First-principles data

- NiTe2 (space group Cmcm): HSE (remark: doubtful: it includes the strain energy of another functional's geometry) total energy with respect to the R3̄m structure 41.66 meV/atom